- α-H elimination from adsorbed CpRu(CO)2(C2H5) to CpRu(CO)2(CHCH3)* + H* on Ru(0001) precovered with 7.5 NH/nm², supercell area of 1.59 nm²: harmonic transition-state theory on RPBE//rev-vdW-DF2 (remark: the layer has a lower arrangement that the search missed; only an estimate, as no saddle converged; may be too fast, as any rise to the separated fragments isn't counted) log10(reaction probability per collision from the gas) at 300 °C, site blocking by the layer ignored -22.7